DFT results

Formula	System	Functional	Remark	Bader charge averaged over the cations in cation plane 13 [e]	Bader charge averaged over the cations in cation plane 14 [e]	Bader charge averaged over the cations in cation plane 15 [e]	Bader charge averaged over the cations in cation plane 16 [e]
short-circuited Al(001)/PbZr₀.₅Ti₀.₅O₃(001)/Al(001) capacitor with a tetragonal P4mm film	16 cation planes thick, ending in (Zr,Ti)O2 below and PbO above, ordered alloy, fcc Al strained to fit the film, abrupt single-domain model, polarized away from the top interface, planes counted from the interface that the polarization points away from	r²SCAN+rVV10	not checked against measurements	1.40	2.46	1.40	2.21